Computed values

HSE06 run on In₅NiRh₄(110) (#123), film 8.8 angstroms in thickness finished: vacuum work function = 4.5 eV
HSE06 run on Ti6AuAs2 (P-62m) finished: theoretical Eg = 0.0 eV
r2SCAN run on Cu₂Ba₃Si₄ (#12), neutral silicon antisite on the copper site, cell size N_atoms = 27 finished: average outward movement of the atoms coordinating the defect site = 0.015 Å, largest displacement of a host atom = 0.062 Å
LDA run on ZnHgTe₂(110) (#122), film 13.4 angstroms in thickness finished: ionisation energy = 5.2 eV
r2SCAN run on AlZn₃Ag₃(0001) (#176), film 11.1 angstroms in thickness finished: specific surface energy = 0.9 J/m2
r2SCAN run on InCr₂Cl₆(112̄0) (#162), film 9.3 angstroms in thickness finished: highest spin moment of any atom = 3.358 μ_B
r2SCAN run on In₈Ag(100) (#139), film 9.8 angstroms in thickness finished: theoretical Eg = 0.0 eV
r2SCAN+SOC run on Mo₃Nb₂N₅ (#187), nitrogen-site sulfur (site 3 of 3), substitution level 1/20 (remark: doubtful: it includes the strain energy of another functional's geometry) finished: substitution energy = 1.2 eV
PBEsol run on Fe3CoNi8 (Cmmm), neutral Co-on-Fe antisite (next to 1 Co and 11 Ni), 24-atom cell, from the pure elements finished: E_form = 0.5 eV
PBEsol run on Al₆CuNi₃Ru₂ (#99), neutral missing ruthenium atom (site 1 of 2), 48-site supercell, all Δμ = 0 relative to the elemental phases (remark: doubtful) finished: E_form = 1.4 eV
PBEsol run on MnTiSr₂Se₆ (#164) finished: magnetization M = 0.3 μB per atom
PBEsol+SOC run on monoclinic wolframite scandium orthoniobate, niobium-site zinc, substitution level 1/4 finished: total magnetization of the cell = 2.999 μ_B, highest spin moment of any atom = 0.612 μ_B, largest orbital moment magnitude on any atom = 0.016 μ_B
r2SCAN+rVV10+SOC run on Ni2Ge (P-62m) finished: DOS within ~0.4 eV of EF = 0.445 states/eV per atom
vdW-DF3-opt2 run on Sn₂HfGeO₈ (#65) finished: orientationally averaged effective hole mass (harmonic average) = 1.700 m_0
PBEsol run on Rh₃NbTi₂ (#123), neutral missing rhodium atom (14-fold site), 24-site supercell, all Δμ = 0 relative to the elemental phases finished: E_form = 2.3 eV
SevenNet-l3i5 (machine-learned potential) run on Ga₃AlCu₄O₈ (#12) finished: G_Hill = 58.38 GPa, Hill-averaged Young's modulus = 155.9 GPa, ω_max(Γ) of the simulation cell = 719.0 cm⁻¹, mixing energy relative to CuAlO₂ and CuGaO₂ in the P63/mmc structure = 4.383 meV per atom, VRH Poisson's ratio = 0.335, polycrystalline longitudinal sound velocity = 6.367 km/s
LDA run on BaKSb(110) (#216), film 14.4 angstroms in thickness finished: electron affinity χ = 2.6 eV
r2SCAN run on Ga₃InAl₂Rb₄ (#8) (remark: doubtful: the gap is so narrow that the bands may be inverted) finished: conduction-band effective mass = 0.21 m_0
vdW-DF2 run on SnGe₉Si₆ (#160), neutral missing germanium atom (site 5 of 9), cell size N_atoms = 48 finished: theoretical ε(lowest unoccupied) − ε(highest occupied) = 0.000 eV
HSE06 run on InGa4Sb5 (Imm2) finished: strong-absorption onset (α = 10 μm⁻¹) = 1.824 eV, reflectivity at 589 nm = 45.14 %, real part of the complex refractive index at 193 nm = 0.935, optical extinction coefficient at a wavelength of 193 nm = 2.479
r2SCAN run on RuIrCu2Al8 (P422), Zn substituting for Cu (next to 8 Al and 2 Ru), 1 in 8 finished: unit-cell parameter a = 5.989 Å, c-axis lattice parameter = 5.062 Å, doped-site bond distance d_avg, averaged over the 10 nearest neighbours = 2.583 Å, volume change per atom = 0.174 %
PBEsol run on MnCoGa (I4mm), (110) surface, 8.3 Å film finished: vacuum work function = 4.9 eV
r2SCAN run on PbO2 (Pnma), (100) surface, 4.1 Å film finished: mean nearest-neighbor separation = 2.205 Å, film thickness measured between the outermost atomic centers = 2.131 Å, minimum atomic pair distance r_min = 2.205 Å
WC run on AlLa₂Si(100) (#11), film 17.5 angstroms in thickness finished: DOS within ~0.2 eV of EF = 1.116 states/eV per atom
r2SCAN run on Sc3Ni7P4 (C2/m), neutral Sc vacancy (16-fold site), 28-atom cell finished: DOS within ~0.4 eV of EF = 0.579 states/eV per atom
PBEsol run on CoSe2 (Fd-3m), (001) surface, 11.9 Å film finished: DOS within ~0.2 eV of EF = 0.700 states/eV per atom
PBEsol run on Ir₂V (#141) (remark: without LO-TO splitting) finished: ω_max(Γ) = 281 cm⁻¹
LDA run on HgAg₄Ge₂S₇ (#9), germanium-site gallium (site 1 of 2), substitution level 1/4 finished: theoretical largest spacing between adjacent energy levels near the Fermi level = 0.401 eV, theoretical ε(lowest unoccupied) − ε(highest occupied) = 0.000 eV
HSE06 run on AlGa₄Co₅ (#123) finished: DOS within ~0.2 eV of EF = 0.252 states/eV per atom
HSE06 run on Ti₂Zr₂HfN₅(110) (#107), film 6.6 angstroms in thickness finished: theoretical Eg = 0.0 eV
LDA run on Zn₂Mo₃N (#213), nitrogen-site oxygen, substitution level 1/4 (remark: doubtful: it includes the strain energy of another functional's geometry) finished: substitution energy = -0.1 eV
r2SCAN+rVV10 run on GaS (gallium monosulfide) (#166), sulfur-site cobalt, substitution level 1/14 finished: substitution energy = 4.6 eV